DFT results

ferroelectric Pca2_1 Hf0.5Zr0.5O2(001) film sandwiched between Ti-terminated TiN(111) electrodes under short-circuit conditions, 8 cation planes thick, ordered alloy, rock-salt TiN strained to fit the film, abrupt single-domain model, polarization counted from cubic fluorite, with Y in place of all the outermost cations and 1/2 O removed for each outermost cation at its top interface, polarized away from the top interface | HSE06 band edges on the r²SCAN+rVV10 line-up (remark: this method missed its lab check; the film became distorted at an interface) | electron barrier (interface that the polarization points away from): 2.26 eV | electron barrier (interface that the polarization points toward): 0.80 eV | hole barrier (interface that the polarization points away from): 3.47 eV | hole barrier (interface that the polarization points toward): 4.93 eV